Relaxed structures from a DFT study of interstitial O near the interface of amorphous HfO2 on monolayer MoS2

They can include metastable forms and reference structures, such as a clean host or a free molecule. Learned potentials proposed many of the starting structures, and made any amorphous part.

A periodic cell (H16Hf92Mo32O193S64, charge +1, net moment 1 μB), relaxed in HSE06+D3(BJ):
397
Lattice="12.6898 10.9897 0 -12.6898 10.9897 0 0 0 19.6023" pbc="T T T"
S 1.303 1.447 1.54
S -3.448 4.178 1.53
S -0.279 4.181 1.528
S -5.056 6.94 1.511
S -1.869 6.927 1.5
S 1.305 6.938 1.514
S 7.63 6.936 1.508
S 4.453 6.957 1.549
S -9.79 9.704 1.517
S -6.637 9.705 1.544
S -3.459 9.717 1.532
S -0.271 9.703 1.5
S 2.894 9.704 1.524
S 6.044 9.702 1.541
S 9.232 9.708 1.516
S -8.228 12.444 1.541
S -5.057 12.439 1.529
S 1.298 12.434 1.542
S 4.454 12.44 1.537
S 7.628 12.438 1.511
S 10.832 12.443 1.544
S -6.642 15.177 1.534
S -3.45 15.165 1.538
S -0.28 15.166 1.534
S 6.045 15.175 1.526
S -1.867 17.912 1.495
S 1.306 17.921 1.514
S 4.452 17.938 1.544
S -0.266 20.694 1.495
S 2.882 4.191 1.552
S -1.866 12.446 1.558
S 2.875 15.172 1.555
Mo -3.466 6.024 3.042
Mo -0.282 6.024 3.049
Mo -1.857 8.767 3.025
Mo 1.304 8.771 3.043
Mo 7.635 8.769 3.041
Mo 9.218 11.526 3.047
Mo -3.467 17.016 3.04
Mo -0.282 17.012 3.05
Mo -1.854 19.756 3.016
Mo 1.308 19.758 3.037
Mo -0.279 0.52 3.073
Mo -1.868 3.283 3.08
Mo 1.298 3.277 3.084
Mo -6.636 6.024 3.056
Mo 2.882 6.03 3.072
Mo 6.053 6.029 3.061
Mo -8.217 8.777 3.067
Mo -5.054 8.769 3.052
Mo 4.468 8.782 3.075
Mo -9.807 11.524 3.078
Mo -6.639 11.527 3.08
Mo -3.471 11.531 3.071
Mo -0.283 11.509 3.075
Mo 2.878 11.522 3.081
Mo 6.05 11.526 3.068
Mo -8.221 14.271 3.082
Mo -5.051 14.271 3.064
Mo -1.867 14.277 3.09
Mo 1.295 14.259 3.091
Mo 4.469 14.265 3.078
Mo 7.64 14.268 3.052
Mo 2.881 17.012 3.073
S 9.242 9.661 4.537
S 1.292 1.442 4.612
S -3.469 4.204 4.597
S -0.286 4.213 4.606
S 2.89 4.208 4.618
S -5.046 6.941 4.585
S -1.883 6.941 4.562
S 1.297 6.947 4.596
S 4.474 6.947 4.608
S 7.646 6.949 4.583
S -9.805 9.676 4.589
S -6.629 9.684 4.612
S -3.45 9.659 4.552
S -0.276 9.657 4.569
S 2.875 9.682 4.606
S 6.067 9.689 4.607
S -8.226 12.439 4.621
S -5.057 12.447 4.612
S -1.888 12.429 4.617
S 1.284 12.419 4.614
S 4.47 12.435 4.617
S 7.636 12.442 4.594
S 10.788 12.416 4.595
S -6.629 15.195 4.604
S -3.469 15.203 4.604
S -0.283 15.206 4.615
S 2.893 15.185 4.622
S 6.065 15.189 4.596
S -1.885 17.934 4.556
S 1.297 17.936 4.594
S 4.477 17.93 4.601
S -0.273 20.645 4.563
H 8.922 10.04 6.693
H -3.652 10.162 6.663
H -1.417 7.492 6.875
H -1.564 18.162 7.021
H -3.761 3.368 7.128
O -0.77 2.481 7.189
O 11.729 10.588 7.247
O -0.787 10.695 7.239
O 2.481 12.991 7.217
H -3.652 14.459 7.159
O -0.581 7.557 7.343
O 9.01 10.737 7.347
O -10.819 10.908 7.263
O 2.615 2.627 7.397
H 6.242 5.477 7.418
O -3.53 10.813 7.357
O -0.61 13.589 7.356
O -0.695 18.39 7.363
O 6.769 6.286 7.524
Hf 10.559 12.132 7.508
Hf -1.943 12.208 7.536
H 6.337 16.43 7.454
O 1.428 4.867 7.605
O -5.951 6.312 7.577
O -10.989 9.654 7.565
O 1.636 15.782 7.637
O 3.592 6.487 7.678
O 3.673 17.677 7.689
O 4.279 9.741 7.81
O 5.324 14.871 7.806
O 1.888 9.762 7.929
O 8.866 13.742 7.871
O -3.743 13.862 7.915
O -7.327 14.921 7.855
O -8.586 10.044 8.149
Hf 0.774 2.985 8.239
O -7.372 12.214 8.185
Hf 3.515 4.56 8.262
Hf 3.07 11.467 8.303
O 5.151 12.036 8.254
Hf 1.077 13.856 8.336
Hf 3.618 15.762 8.309
O -1.659 4.926 8.369
Hf -0.043 9.326 8.395
O -1.641 16 8.389
Hf -0.35 20.167 8.391
O 7.517 8.935 8.535
O -5.154 9.02 8.495
Hf 0.041 5.915 8.578
Hf 3.229 8.152 8.591
Hf -9.364 12.141 8.599
Hf 0.137 16.816 8.615
Hf -9.429 8.281 8.671
Hf 6.553 13.558 8.661
Hf -5.961 13.7 8.664
Hf 5.927 10.165 8.85
Hf -6.724 10.283 8.85
O 1.247 18.649 8.976
O 1.238 7.569 9.062
O 1.093 1.339 9.284
Hf 7.19 6.966 9.275
Hf -5.476 7.088 9.272
O 7.461 11.624 9.278
O -5.171 11.672 9.272
O 1.064 12.115 9.297
O -3.581 6.411 9.442
O -1.988 8.833 9.411
Hf -3.576 10.069 9.401
Hf 8.991 10.061 9.447
O -2.209 11.718 9.433
O 10.391 11.689 9.42
O -2.069 19.817 9.405
O 5.257 8.007 9.541
O -3.557 17.444 9.465
Hf -3.09 4.385 9.642
O -7.403 8.103 9.56
O 2.982 14.22 9.576
O 7.484 15.339 9.569
O -5.166 15.469 9.593
Hf -3.03 15.417 9.659
O 3.303 2.976 9.756
O 0.608 4.237 9.877
O 0.579 15.265 9.901
O 3.622 5.445 10.188
O 3.706 16.544 10.197
O 0.407 20.809 10.182
O 0.412 9.747 10.346
O 3.165 11.136 10.314
O -9.593 11.261 10.414
O -0.472 6.533 10.504
O 5.931 13.51 10.532
O -6.653 13.559 10.508
O -0.421 17.604 10.481
O -1.567 3.157 10.572
O -1.543 14.202 10.627
O 3.029 8.259 10.714
O 3.038 19.297 10.746
O -4.241 8.535 10.848
O 5.775 10.516 10.785
O -6.977 10.656 10.759
O 8.447 8.532 10.899
Hf -2.47 7.335 10.955
O 8.541 13.621 11.036
O -4.094 13.653 10.985
Hf -2.473 18.341 10.992
O -6.199 6.222 11.068
O 6.443 6.193 11.104
Hf -11.571 11.57 11.141
Hf 0.858 7.996 11.183
Hf 1.184 11.518 11.189
Hf 0.866 19.101 11.173
Hf 4.551 6.926 11.259
Hf -8.063 6.988 11.296
O -3.784 10.926 11.314
O 8.844 10.926 11.342
Hf 10.277 12.54 11.326
Hf -2.345 12.563 11.322
O -2.416 5.317 11.375
Hf 7.057 12.03 11.449
Hf -5.544 12.06 11.405
O -2.381 16.357 11.403
Hf 3.008 3.926 11.534
Hf 2.996 14.947 11.477
Hf -0.461 4.635 11.643
Hf 6.854 15.133 11.562
Hf -5.828 15.152 11.596
Hf -0.438 15.683 11.678
Hf -8.698 10.22 11.89
Hf 4.03 10.167 11.866
O 1.505 5.317 12.02
O 1.555 16.313 12.011
O 1.754 2.293 12.119
O -1.055 8.279 12.13
O 1.835 13.268 12.106
O -1.044 19.333 12.121
O -0.678 0.744 12.181
O -0.621 11.757 12.203
O -7.763 15.169 12.343
O 4.919 15.23 12.306
O -10.743 10.169 12.402
O 5.168 8.546 12.476
O -7.478 8.629 12.465
O 2.054 10.2 12.467
Hf -4.403 9.299 12.764
Hf 8.267 9.291 12.801
O -4.492 4.672 13.04
O -3.393 7.39 12.986
O 1.532 7.848 13.021
O 4.57 11.608 13.023
O -5.788 13.397 13.036
O -3.38 18.38 13.013
O 1.506 18.831 13.006
O 3.759 6.473 13.12
O -5.588 10.852 13.126
O -8.215 11.601 13.116
O 6.865 13.408 13.052
O -4.462 15.659 13.052
O 3.784 17.547 13.133
O 7.122 10.857 13.196
O -2.866 12.677 13.291
O 9.814 12.678 13.307
O -0.395 3.563 13.386
O -0.352 14.552 13.376
O -2.726 9.833 13.54
O 9.959 9.825 13.552
O -0.496 17.128 13.618
O 2.824 3.966 13.719
O -0.489 6.146 13.666
O 2.842 14.978 13.71
Hf 1.793 6.042 13.987
Hf 1.832 17.042 13.983
Hf -1.616 7.941 14.064
Hf -1.485 11.345 14.136
Hf 11.189 11.343 14.139
Hf 1.357 13.57 14.149
Hf -1.609 18.933 14.079
Hf 1.321 2.577 14.156
O 6.047 5.93 14.2
O -6.647 5.974 14.197
Hf 5.01 7.695 14.318
Hf -7.634 7.767 14.318
Hf -4.121 13.997 14.302
Hf 8.55 14.001 14.294
Hf -4.613 6.286 14.403
O -5.478 8.319 14.38
O 7.182 8.298 14.387
Hf 1.615 9.427 14.381
Hf -6.766 11.871 14.435
Hf -4.612 17.268 14.42
Hf 1.603 20.415 14.364
Hf 4.668 4.45 14.483
O -0.416 9.588 14.528
Hf 5.905 11.875 14.46
Hf 4.683 15.454 14.47
O -0.422 20.575 14.549
O -10.987 11.499 14.645
O 1.73 11.506 14.663
O -9.122 9.105 14.8
O 3.571 9.079 14.822
O -2.669 6.178 15.143
O -2.669 17.149 15.146
Hf -1.108 4.771 15.182
O -7.858 13.473 15.165
O 4.811 13.481 15.159
Hf -1.09 15.763 15.159
O 0.955 4.533 15.322
O -0.214 12.732 15.347
O 0.969 15.54 15.311
O -0.233 1.734 15.353
O 1.348 7.52 15.367
O 1.379 18.513 15.353
O -2.491 3.265 15.466
O -4.866 4.535 15.511
O 3.462 5.84 15.467
O -5.139 12.762 15.539
O 7.539 12.767 15.541
O -2.468 14.254 15.453
O -4.857 15.513 15.526
O 3.461 16.807 15.472
O -6.953 10.291 15.642
O 5.708 10.307 15.68
O -2.473 11.521 15.811
O 10.201 11.512 15.815
O -2.698 8.701 15.881
O 9.992 8.685 15.879
O 2.273 2.556 16.11
O 2.28 13.559 16.111
O -7.438 7.814 16.344
O 5.245 7.799 16.346
O -0.668 17.526 16.39
O -0.678 6.497 16.459
O -4.826 6.944 16.481
O 7.862 6.938 16.485
Hf -5.609 8.903 16.587
Hf 7.06 8.892 16.578
O -11.027 9.652 16.623
O 1.664 9.656 16.63
O -7.388 15.498 16.607
O 5.31 15.499 16.603
Hf -11.4 11.681 16.704
Hf 1.299 11.691 16.711
Hf -8.789 9.49 16.827
Hf 3.9 9.49 16.837
Hf -1.448 2.063 17.042
Hf -1.435 13.067 17.034
Hf -2.481 7.11 17.122
Hf -8.443 13.403 17.111
Hf 4.247 13.419 17.113
O -0.827 15.065 17.144
Hf -2.473 18.086 17.119
O -0.833 4.046 17.159
Hf 0.85 7.701 17.247
O -4.585 10.513 17.16
O 8.093 10.498 17.157
Hf 0.854 18.699 17.233
Hf 1.241 3.951 17.294
Hf -5.463 5.068 17.334
Hf -2.397 10.179 17.35
O -9.339 11.492 17.294
O 3.353 11.501 17.303
Hf 1.246 14.958 17.284
Hf -5.472 16.057 17.341
Hf 3.814 5.965 17.45
Hf 10.281 10.168 17.353
O -0.593 11.107 17.413
O 12.089 11.09 17.41
Hf 3.821 16.958 17.445
Hf -4.921 12.531 17.511
Hf 7.764 12.522 17.51
O 1.659 5.89 17.845
O 3.07 7.892 17.794
O 1.654 16.895 17.84
O 3.08 18.888 17.787
O -1.033 8.452 17.931
O -6.868 12.525 17.926
O 5.821 12.546 17.93
O -1.026 19.417 17.936
O 0.565 2.179 18.008
O 3.266 3.965 18.038
O 0.564 13.191 18.003
O 3.268 14.971 18.042
O 5.652 9.418 18.139
O -7.037 9.461 18.122
O -4.866 14.414 18.144
O 7.848 14.411 18.123
O -3.5 5.65 18.221
O 9.759 12.233 18.192
O -2.923 12.261 18.183
O -3.5 16.633 18.221
O -3.666 8.515 18.269
O 9.038 8.503 18.268
O -7.004 6.084 18.511
O 5.677 6.084 18.519
H -6.864 10.345 18.473
H 5.838 10.283 18.525
H -3.127 4.862 18.621
H -3.133 15.85 18.637
H -6.845 6.847 19.07
H 5.835 6.866 19.052
H -3.774 8.388 19.212
H 8.941 8.366 19.211

A periodic cell (H16Hf92Mo32O193S64), relaxed in HSE06+D3(BJ):
397
Lattice="12.6898 10.9897 0 -12.6898 10.9897 0 0 0 19.6023" pbc="T T T"
S -1.951 1.711 1.423
S 1.252 1.699 1.443
S -3.592 4.469 1.421
S -0.333 4.47 1.405
S -1.965 7.191 1.429
S 1.227 7.206 1.445
S 9.126 9.914 1.413
S -0.365 9.969 1.444
S 7.484 12.702 1.402
S -0.351 20.902 1.415
S 2.814 4.446 1.49
S -5.171 7.204 1.454
S 4.376 7.202 1.493
S 7.545 7.161 1.479
S -9.884 9.947 1.481
S 5.944 9.95 1.483
S -6.743 9.968 1.505
S -3.559 9.983 1.471
S 2.8 9.963 1.468
S -8.304 12.694 1.494
S -5.145 12.698 1.508
S -1.962 12.714 1.536
S 1.198 12.7 1.51
S 4.341 12.703 1.48
S -6.715 15.415 1.513
S -3.539 15.408 1.544
S -0.384 15.417 1.532
S 2.771 15.435 1.53
S 5.929 15.433 1.479
S -1.962 18.138 1.48
S 1.211 18.162 1.494
S 4.352 18.195 1.508
Mo -0.339 0.759 2.946
Mo -1.967 3.602 2.914
Mo 9.076 11.762 2.895
Mo 1.204 3.526 2.991
Mo -6.734 6.281 3.012
Mo -3.569 6.285 2.967
Mo -0.367 6.282 2.965
Mo 2.793 6.282 3.01
Mo 5.959 6.276 3.027
Mo -8.313 9.033 3.037
Mo -5.151 9.025 2.994
Mo -1.952 9.021 2.96
Mo 1.212 9.027 2.984
Mo 4.373 9.032 3.017
Mo 7.542 9.017 2.98
Mo -9.897 11.783 3.023
Mo -6.73 11.779 3.046
Mo -3.562 11.778 3.038
Mo -0.377 11.761 3.037
Mo 2.783 11.777 3.034
Mo 5.946 11.784 2.996
Mo -8.31 14.517 3.038
Mo 4.372 14.516 3.036
Mo 7.543 14.52 2.97
Mo -3.56 17.264 3.036
Mo -0.374 17.264 3.043
Mo -1.957 20.014 2.956
Mo 1.207 20.01 3.001
Mo -5.142 14.517 3.062
Mo -1.961 14.522 3.096
Mo 1.201 14.513 3.073
Mo 2.793 17.27 3.052
S 10.675 12.716 4.266
S 1.177 1.696 4.527
S -3.547 4.456 4.496
S -0.393 4.457 4.503
S -5.135 7.196 4.531
S -1.97 7.19 4.491
S 1.202 7.196 4.526
S -3.543 9.897 4.495
S -0.373 9.897 4.514
S 5.972 9.947 4.541
S 9.136 9.955 4.456
S 7.555 12.685 4.499
S 5.985 15.435 4.541
S -1.977 18.217 4.539
S -0.386 20.93 4.497
S 2.777 4.448 4.552
S -8.297 7.2 4.575
S 4.371 7.202 4.557
S 7.539 7.216 4.554
S -9.91 9.949 4.558
S -6.715 9.933 4.572
S 2.782 9.933 4.554
S -1.979 12.647 4.601
S -8.322 12.689 4.578
S -5.149 12.679 4.594
S 1.196 12.662 4.579
S 4.381 12.682 4.567
S -6.738 15.448 4.58
S 2.812 15.435 4.596
S -3.565 15.452 4.609
S -0.37 15.455 4.614
S 1.212 18.2 4.573
O 10.467 12.792 5.74
H -3.791 10.11 6.685
H 9.054 10.133 6.725
H -1.377 7.264 7.017
H -1.431 18.299 7.031
O -10.193 12.801 7.148
H -3.569 3.232 7.207
O 2.439 12.871 7.184
H -3.674 14.339 7.166
O -0.786 10.557 7.303
O -0.616 13.472 7.317
O -0.501 7.364 7.398
O 12.076 10.633 7.408
O -3.548 10.741 7.363
H -6.306 16.346 7.445
H 6.351 16.366 7.443
O -0.542 18.376 7.387
O 9.307 10.685 7.464
O -5.931 6.246 7.562
O 6.743 6.249 7.566
O 3.662 6.621 7.562
O -8.255 9.547 7.607
Hf -1.946 12.09 7.55
O 1.588 15.639 7.614
O 3.652 17.506 7.586
O 1.702 4.622 7.682
Hf 10.873 12.133 7.699
O -0.469 2.505 7.811
O -7.312 14.825 7.759
O 5.362 14.784 7.755
O -10.737 9.568 7.909
O 4.302 9.721 7.858
O -3.74 13.747 7.927
O 1.902 9.672 8.009
O 9.022 13.742 8.039
Hf -9.509 11.222 8.097
O -7.471 11.982 8.11
Hf 3.618 15.628 8.209
Hf 3.699 4.772 8.263
Hf 3.089 11.411 8.334
O 5.161 12.004 8.272
Hf 1.054 13.729 8.315
O -1.632 4.925 8.39
Hf -0.041 9.166 8.441
O -1.625 15.863 8.408
Hf 1.337 2.702 8.48
O 7.567 8.938 8.5
O -5.2 8.964 8.508
Hf 0.013 20.132 8.458
Hf 0.161 5.673 8.603
Hf 0.131 16.712 8.578
Hf -9.345 8.098 8.657
Hf 3.262 8.144 8.682
Hf -6.101 13.492 8.656
Hf 6.591 13.511 8.692
Hf -6.811 10.182 8.932
Hf 5.976 10.159 8.871
O 1.324 7.389 9.094
O 1.333 18.375 9.079
Hf -5.499 7.042 9.265
Hf 7.215 7.014 9.272
O -5.227 11.62 9.279
O 7.49 11.607 9.275
O 1.03 12.018 9.313
O -3.596 6.353 9.423
O -2.008 8.795 9.392
Hf -3.64 10.021 9.413
O -2.24 11.658 9.441
O -3.577 17.335 9.44
O -1.965 19.746 9.434
Hf 9.121 9.993 9.455
O -11.098 11.929 9.478
O 3.004 14.062 9.503
O 3.145 3.213 9.576
Hf -3.078 4.352 9.613
O -7.425 7.928 9.632
O 5.298 8.011 9.602
O 10.51 11.588 9.582
O -5.219 15.3 9.575
Hf -3.094 15.311 9.64
O 7.482 15.272 9.582
O -8.823 10.512 9.901
O 0.735 15.148 10.01
O 0.744 4.155 10.061
O 3.635 5.612 10.128
O 3.642 16.443 10.077
O 3.146 11.082 10.337
O -0.507 6.454 10.421
O 0.454 9.582 10.387
O -0.511 17.437 10.428
O 0.516 20.583 10.393
O -6.741 13.443 10.528
O 5.924 13.472 10.549
O -1.58 3.151 10.644
O -1.541 14.127 10.588
O 3.068 8.235 10.826
O -4.223 8.478 10.828
O 5.782 10.502 10.8
O 3.069 19.051 10.848
Hf -2.484 7.304 10.913
O 8.459 8.474 10.867
O -6.523 10.272 10.955
O -4.114 13.597 11.039
Hf -2.469 18.272 10.95
O -6.147 6.146 11.079
O 6.513 6.174 11.081
O 8.524 13.569 11.09
Hf 0.899 7.795 11.211
Hf 1.14 11.405 11.201
Hf 0.935 18.746 11.189
O -3.793 10.888 11.321
Hf -11.592 11.399 11.322
Hf -2.378 12.504 11.325
Hf 2.749 14.925 11.312
Hf 2.808 4.021 11.389
O -2.447 5.302 11.402
Hf 4.633 6.884 11.355
O 8.828 10.876 11.361
Hf 10.256 12.529 11.374
O -2.44 16.259 11.411
Hf 4.61 17.691 11.367
Hf -5.579 12.006 11.482
Hf 7.052 11.997 11.472
Hf -5.877 15.099 11.551
Hf 6.834 15.099 11.56
Hf -0.512 15.609 11.649
Hf -0.523 4.644 11.676
Hf -8.46 9.966 11.765
Hf 4.021 10.119 11.869
O 1.468 5.538 11.982
O 1.479 16.505 11.951
O 1.786 2.246 12.088
O -1.048 8.159 12.118
O 1.739 13.223 12.076
O -1.033 19.157 12.126
O -0.667 0.705 12.237
O 4.825 4.33 12.21
O -0.662 11.679 12.208
O 4.823 15.381 12.185
O -10.423 10.275 12.417
O -7.397 8.397 12.486
O 5.245 8.548 12.497
O 2.087 10.231 12.54
Hf -4.471 9.272 12.729
Hf 8.271 9.269 12.778
O -7.927 11.516 12.848
O -3.443 7.373 12.99
O 4.585 11.566 13.028
O -4.524 15.656 13.037
O -3.404 18.359 13.008
O -4.51 4.643 13.059
O 1.494 7.884 13.083
O -5.857 13.444 13.05
O 6.81 13.41 13.074
O 1.516 18.894 13.055
O 3.753 6.538 13.216
O 7.151 10.853 13.237
O -5.385 10.932 13.318
O -2.872 12.672 13.303
O 3.734 17.487 13.252
O -0.372 3.559 13.387
O 9.811 12.646 13.357
O -0.374 14.55 13.374
O -2.746 9.777 13.498
O 9.975 9.788 13.532
O 2.736 4.035 13.627
O 2.739 14.986 13.601
O -0.501 6.127 13.706
O -0.479 17.116 13.677
Hf 1.76 6.071 14.028
Hf -1.663 7.934 14.035
Hf 1.764 17.043 14.009
Hf 1.32 2.586 14.139
Hf -1.542 11.3 14.14
Hf 1.318 13.547 14.138
Hf -1.61 18.91 14.054
O -6.669 5.906 14.217
O 6.018 5.949 14.208
Hf 11.176 11.302 14.185
Hf -4.154 13.998 14.273
Hf 8.532 13.989 14.303
Hf 4.604 4.485 14.399
Hf -4.628 6.266 14.405
Hf -7.649 7.7 14.366
Hf 5.042 7.756 14.357
O -5.509 8.294 14.405
O 7.2 8.3 14.413
Hf 1.591 9.435 14.419
Hf -6.789 11.87 14.425
Hf 4.585 15.449 14.393
Hf -4.626 17.258 14.403
Hf 1.653 20.432 14.37
O -0.449 9.563 14.539
Hf 5.886 11.863 14.465
O -0.395 20.557 14.522
O -10.98 11.512 14.623
O 1.712 11.505 14.695
O -9.094 9.091 14.828
O 3.549 9.071 14.864
O -2.679 6.196 15.15
O -7.94 13.484 15.068
O 4.764 13.492 15.112
O -2.675 17.162 15.146
Hf -1.128 4.778 15.225
Hf -1.118 15.753 15.183
O 0.926 4.533 15.343
O -0.248 12.721 15.339
O 0.936 15.517 15.322
O -0.238 1.716 15.353
O 1.331 7.516 15.424
O 1.394 18.515 15.385
O -2.495 3.259 15.474
O -4.841 4.524 15.536
O 3.392 5.754 15.505
O -5.184 12.796 15.538
O -2.499 14.251 15.453
O -4.847 15.518 15.519
O 3.393 16.71 15.519
O 7.518 12.764 15.556
O -6.981 10.302 15.668
O 5.702 10.265 15.673
O -2.514 11.511 15.819
O 10.179 11.497 15.845
O -2.752 8.718 15.901
O 9.98 8.706 15.903
O 2.259 2.569 16.091
O 2.266 13.568 16.106
O -7.44 7.791 16.379
O 5.237 7.777 16.384
O -0.674 17.513 16.425
O -0.701 6.472 16.524
O -4.848 6.935 16.491
O 7.851 6.932 16.49
Hf -5.606 8.904 16.569
Hf 7.067 8.886 16.598
O -11.023 9.662 16.616
O -7.399 15.467 16.581
O 5.289 15.466 16.623
O 1.64 9.658 16.674
Hf -11.399 11.687 16.696
Hf 1.285 11.695 16.727
Hf -8.78 9.495 16.846
Hf 3.884 9.488 16.866
Hf -1.453 2.051 17.046
Hf -1.462 13.063 17.024
Hf -2.509 7.126 17.127
Hf -8.445 13.44 17.057
Hf 4.236 13.446 17.088
Hf -2.486 18.088 17.114
O -0.847 4.027 17.19
O -4.614 10.521 17.192
O 8.078 10.499 17.203
O -0.853 15.056 17.158
Hf 1.232 3.954 17.301
Hf -5.497 5.062 17.331
Hf 0.828 7.697 17.293
O -9.341 11.505 17.27
O 3.343 11.504 17.3
Hf 1.227 14.957 17.289
Hf -5.492 16.05 17.321
Hf 0.847 18.698 17.252
Hf -2.428 10.187 17.373
Hf 10.271 10.158 17.388
O -0.62 11.114 17.418
O 12.084 11.084 17.416
Hf 3.796 5.953 17.454
Hf -4.945 12.543 17.495
Hf 7.748 12.528 17.52
Hf 3.797 16.937 17.466
O 3.055 7.884 17.815
O 3.064 18.883 17.795
O 1.644 5.882 17.888
O -1.059 8.469 17.942
O 5.799 12.54 17.901
O -6.891 12.556 17.897
O 1.632 16.889 17.875
O 0.571 2.169 18.006
O 3.257 3.953 18.043
O 0.549 13.194 18.006
O -1.04 19.424 17.953
O -7.028 9.42 18.141
O -4.875 14.423 18.149
O 7.814 14.415 18.149
O 3.243 14.956 18.07
O -3.509 5.643 18.199
O 5.646 9.418 18.152
O 9.751 12.246 18.206
O -2.945 12.268 18.186
O -3.512 16.636 18.216
O -3.692 8.515 18.292
O 9.015 8.487 18.283
O -7.031 6.104 18.525
O 5.657 6.065 18.522
H -6.834 10.282 18.526
H 5.835 10.288 18.523
H -3.119 4.845 18.56
H -3.146 15.84 18.607
H -6.872 6.947 18.957
H 5.814 6.872 19.017
H -3.836 8.339 19.222
H 8.891 8.273 19.207
